When In4P6S18 (P21/c) is calculated with LAK, the ΔEf is -0.5 eV atom⁻¹.